GaInPAs in Pmm2 by DFT-PBEsol -> atomic volume 24 Å³/atom